Br2Cl3Cs2HfI (space group Fmm2)
functional: PET-OMat-S+D3(BJ) (machine-learned potential)
modulus of rigidity (Hill average): 5.82 GPa
aggregate Young's modulus Y (VRH): 14.90 GPa
Γ-point frequency of the computational cell's topmost phonon branch: 297.1 cm⁻¹
formation energy referenced to the I4mm phases of Cs2HfBr5I and Cs2HfCl5I: 2.576 meV atom⁻¹
isotropic Poisson ratio (VRH): 0.280
polycrystalline longitudinal sound velocity: 2.094 km/s

Ba3LaO4 (space group C2/m)
functional: SevenNet-0 (machine-learned potential)
modulus of rigidity (Hill average): 27.68 GPa
aggregate Young's modulus Y (VRH): 72.85 GPa
isotropic Poisson ratio (VRH): 0.316
polycrystalline longitudinal sound velocity: 4.107 km/s
isotropic aggregate VS: 2.130 km/s
Debye temperature from elastic constants: 257.6 K

Co3GeNiSi3Ti2 (space group P1)
functional: PET-OMat-S (machine-learned potential)
modulus of rigidity (Hill average): 64.59 GPa
aggregate Young's modulus Y (VRH): 171.5 GPa
Γ-point frequency of the computational cell's topmost phonon branch: 514.9 cm⁻¹
formation energy referenced to the C222 phases of Ti2Co3NiSi4 and Ti2Co3NiGe4: 1.979 meV atom⁻¹
isotropic Poisson ratio (VRH): 0.328
polycrystalline longitudinal sound velocity: 6.396 km/s

Hf5TiC2N4 (space group C2/m)
functional: PET-OMAD-S (machine-learned potential)
modulus of rigidity (Hill average): 168.9 GPa
aggregate Young's modulus Y (VRH): 413.7 GPa
isotropic Poisson ratio (VRH): 0.224

Al3PtRu2 (space group Cmmm)
functional: PET-OMat-S (machine-learned potential)
modulus of rigidity (Hill average): 106.0 GPa
aggregate Young's modulus Y (VRH): 269.1 GPa
isotropic Poisson ratio (VRH): 0.270
polycrystalline longitudinal sound velocity: 5.911 km/s
isotropic aggregate VS: 3.321 km/s
Debye temperature from elastic constants: 459.0 K

CaPTeY (space group R3m)
functional: DFT (PBEsol)
modulus of rigidity (Hill average): 39.62 GPa
aggregate Young's modulus Y (VRH): 97.34 GPa
elastic stiffness constant C11: 113.1 GPa
elastic stiffness constant C12: 29.96 GPa
elastic stiffness constant C13: 38.02 GPa
elastic stiffness constant C33: 99.62 GPa

HfIr3Ru3Sc3Zr2 (space group Imm2)
functional: PET-OMat-S (machine-learned potential)
modulus of rigidity (Hill average): 80.57 GPa
aggregate Young's modulus Y (VRH): 209.2 GPa
Γ-point frequency of the computational cell's topmost phonon branch: 283.0 cm⁻¹
formation energy referenced to the F-43m phases of ScZrRuIr and ScHfRuIr: 0.580 meV atom⁻¹
isotropic Poisson ratio (VRH): 0.298
polycrystalline longitudinal sound velocity: 5.021 km/s

Ag2HfRb2Te4 (space group C222)
functional: DFT (r2SCAN)
modulus of rigidity (Hill average): 9.89 GPa
aggregate Young's modulus Y (VRH): 25.46 GPa
isotropic Poisson ratio (VRH): 0.287
polycrystalline longitudinal sound velocity: 2.432 km/s
isotropic aggregate VS: 1.330 km/s
Debye temperature from elastic constants: 134.4 K